Within r2SCAN+rVV10, the reaction N-AlEt2* + NH3 + NH3 → N-AlEt(NH2)* + C2H6 + NH3 (co-reactant's ligand exchange; following N-H* + AlEt3 → N-AlEt2* + C2H6; the grafted Al is bonded to one N and two NH2 of the surface) on (0001) surface of β-Si3N4 covered with NH2 (6.0 nm⁻²) and NH (6.0 nm⁻²) (1.50 nm² supercell) is found to have a zero-point vibrational energy (ZPVE) correction to the transition state energy with respect to the isolated reactants of 0.07 eV and a zero-point energy correction to the reaction energy (separated reactants to separated products) of 0.08 eV.
Within r2SCAN+rVV10, the ligand transfer F* + AlCl(CH3)2 → CH3* + AlFCl(CH3), which hands CH3 to a top In atom (originally bonded to 3 O and 3 F; already with 2 CH3 in place of as many F; already 2.7 Å from its original site) on fluorinated In2O3(111) surface of the bixbyite phase at a F coverage of 3.4 nm⁻² (1.78 nm² surface cell) is found to have a ΔZPE‡ (separated reactants → TS) of 0.00 eV.
The reaction Ge-S + NH3 → Ge-NH2 + H-S of one molecule with one Ge-S bond in amorphous phase of GeS2 (one scissile bond of 2.14 Å selected for a low-lying transition state, with 3 S around the target Ge and 2 Ge around the leaving S, whose other bond is at 100° to it) was studied in r2SCAN+rVV10 (remark: a learned potential made the glass; the attacked bond doesn't fully break), where its ZPE of the transition state minus that of the free gas and the empty glass equals -0.05 eV and its zero-point contribution to the energy of reaction (referenced to the isolated molecule and pristine glass) equals 0.00 eV.
The reaction Si-O + H2 → Si-H + H-O of one molecule with one Si-O bond in amorphous phase of Si4O5N2 (for one representative 1.63 Å Si–O bond, attacked Si coordinated by 2 O and 2 N, leaving O by 2 Si, Si–O–Si angle 152°) was studied in r2SCAN+rVV10 (remark: a learned potential made the glass; the highest of 2 saddles), where its ZPE of the transition state minus that of the free gas and the empty glass equals 0.16 eV.
Within r2SCAN+rVV10, the reaction Si-C + HBr → Si-Br + H-C of one molecule with one Si-C bond in hydrogenated amorphous silicon-carbon alloy (a-SiC:H) with 42 at.% H (model composition Si40C44H60) (single typical site, bond length 1.92 Å, first shell of target Si: 4 C, of leaving C: 2 H and 2 Si, angles to the bond at C: 103°, 109°, 120°) (remark: the glass is a bond-switching model; other bonds change too; the highest of 2 saddles; a higher saddle may lie on the way) is found to have a ZPE of the transition state minus that of the free gas and the empty glass of 0.02 eV.
The reaction Sn-O + NH3 → Sn-NH2 + H-O of one molecule with one Sn-O bond in amorphous phase of ZnSnO3 (single typical site, bond length 2.06 Å, first shell of target Sn: 6 O, of leaving O: 2 Zn and 2 Sn, angles to the bond at O: 91°, 98°, 104°) was studied in r2SCAN+rVV10 (remark: a learned potential made the glass; other bonds change too; rough, as the saddle's unstable mode wasn't resolved; the attacked bond doesn't fully break; includes a lasting rearrangement of the glass), where its ZPE of the transition state minus that of the free gas and the empty glass equals 0.07 eV.
The reaction C-C + HBr → C-Br + H-C of one molecule with one C-C bond in amorphous carbon hydrogenated to 36 at.% H (model composition C96H54) (cleaving one typical 1.58 Å bond, attacked C center with 2 H and 2 C ligands, leaving C with 1 H and 3 C, angles to the bond at the leaving atom 101°, 106° and 113°) was studied in r2SCAN+rVV10 (remark: the glass is a bond-switching model; the highest of 2 saddles), where its ZPE of the transition state minus that of the free gas and the empty glass equals -0.04 eV.
Within r2SCAN+rVV10, the reaction Ga-O + H2O → Ga-OH + H-O of one molecule with one Ga-O bond in amorphous phase of InGaZnO4 (typical Ga–O bond 1.87 Å, attacked Ga with 5 O, leaving O bonded to 1 Ga, 2 Zn and 1 In, angles to the bond 103°, 106° and 131°) (remark: a learned potential made the glass; other bonds change too; rough, as the saddle's unstable mode wasn't resolved; the attacked bond doesn't fully break) is found to have a ZPE of the transition state minus that of the free gas and the empty glass of 0.10 eV.
Within r2SCAN+rVV10, the reaction Al-O + H2O → Al-OH + H-O of one molecule with one Al-O bond in amorphous phase of LaAlO3 (local environment of one typical 1.78 Å bond: 4 O around the attacked Al, 2 Al and 1 La around the leaving O, whose remaining bonds make 114° and 122° with that bond) (remark: a learned potential made the glass) is found to have a ZPE of the transition state minus that of the free gas and the empty glass of 0.03 eV.
Within r2SCAN+rVV10, the reaction Na-O + NH3 → Na-NH2 + H-O of one molecule with one Na-O bond in amorphous Na2Si2O5 (at one 2.33 Å bond picked as typical, with the attacked Na bonded to 5 O, and the leaving O to 1 Si and 3 Na at angles of 94°, 101° and 113° to the bond) (remark: a learned potential made the glass; other bonds change too; the attacked bond doesn't fully break) is found to have a ZPE of the transition state minus that of the free gas and the empty glass of 0.04 eV and a zero-point contribution to the energy of reaction (referenced to the isolated molecule and pristine glass) of 0.07 eV.
Within r2SCAN+rVV10, the etch step F(g) → F (on the site's own Si), with the surface's Ge-Si (the named bond) parted (the first reaction of F• near the Si-Ge back bond of (*Ge)2(*SiF)SiF; Ge in place of two of the site's Si neighbours) on F-terminated Si(100)-(2×1), one F per dimer atom (1.18 nm² surface cell) (remark: the etchant has already bound at the start; the saddle may be that of another motion) is found to have a ΔZPE‡ (separated reactants → TS) of 0.02 eV.
Within r2SCAN+rVV10, the reaction O-H* + SiMe3(NHSiMe3) → O-SiMe3* + SiMe3(NH2) (first ligand exchange) on hydroxylated m-HfO2(-111) (2.3 terminal OH nm⁻², 2.3 bridging OH nm⁻²) (1.31 nm² surface cell) (remark: other bonds change too) is found to have a difference in zero-point energy between the transition state and the separated reactants of 0.03 eV and a zero-point energy correction to the reaction energy from the separated reactants to the separated products of 0.01 eV.